Calculations on HfPd5 [Cmmm] (on the lattice of Pd5Zn) with r2SCAN (remark: without LO-TO splitting) yield a highest-frequency Γ mode without LO–TO splitting of 231 cm^-1.
Calculations on Ta3Zr5 [P4/mmm] with PBEsol yield a volume of 20 A^3/atom.